Calculated properties

With r²SCAN+rVV10, we obtain for Hf3 Si1 in No. 86 a B_0 of 136 GPa.
Calculations on Mo1 O6 Sc3 in No. 148 with r2SCAN yield a B_0 of 187 GPa.